phonons alone in r2SCAN, at 300 K predicts that Zr7N8 (Fm-3m, No. 225) (spin-orbit: if heavy) has a ρ_ph(300 K) of 19.62 uOhm cm and a r2SCAN electron mean free path at 300 K, including any spin-orbit correction of 6.9 nm.
r2SCAN+U gives the (01-12) surface of CaMn2O3 (P-3m1, No. 164) a surface energy of 0.74 J/m².